First-principles data

crystal & case & method & Hirshfeld charge of the molybdenum atom in the product [e] \\
\hline
gas-phase reaction Mo(MeCp)(CO)(NO) + B(OH)(OSiH3)2 → MoH(OB(OSiH3)2)(MeCp)(CO)(NO) & second reactant: a molecular model of boron's hydroxyl; surface modeled: silica & ωB97X-D3(BJ) & 0.52 \\